Simulation summary

Task: estimate the r2SCAN meta-GGA result for Sc2BiSb (P3m1) (2:2 superlattice).
Answer: ΔEf -1.00 eV per atom